| Crystal | Symmetry | Case | Theory | Result |
|---|---|---|---|---|
| (211) cubic perovskite BaNbO₃ surface | - | - | r2SCAN+rVV10 | work function 2.62 eV |
| LaRu4Sb12 | Im-3 | (110) surface | DFT (r2SCAN) | surface energy 1.05 J/m2 |